Q: What does r²SCAN give for an N dangling bond (backed by two Ga and one Al) with added F near the interface of Si3N4 on the polar faces of Al0.25Ga0.75N (1.1 Å into the Al0.25Ga0.75N from interface 2, the N face, (000-1), of Al0.25Ga0.75N against Si3N4) (remark: one site in one model; one charge is only metastable; a lower structure may be missing; a nearby site is lower; a lower state of another sort isn't counted; involves a charge at which the stack's own anions bond to each other; the carrier is trapped on other atoms nearby; the same calculation in HSE06 missed its lab check)?
A: The transition level above valence band of Al0.25Ga0.75N (+3/+2) is -1.27 eV.

Q: What does HSE give for interstitial O near the interface of SiO2 on the polar faces of Al0.25Ga0.75N (0.5 Å into the amorphous SiO2 from interface 2, the N face, (000-1), of Al0.25Ga0.75N against SiO2, bonded to 1 Ga + 1 Si at charge +2, bonded to 1 Ga + 1 Si at charge -2) (remark: one site in one model; includes a wider rearrangement of the stack; the defect moves or rebonds away from this site; not converged with the cell's size; this method missed its lab check)?
A: The transition level above valence band of Al0.25Ga0.75N (+2/+1) is 0.37 eV, the transition level below conduction band of Al0.25Ga0.75N (+2/+1) is 3.35 eV, the transition level above valence band of amorphous SiO2 (+2/+1) is 1.22 eV and the transition level below conduction band of amorphous SiO2 (+2/+1) is 6.25 eV.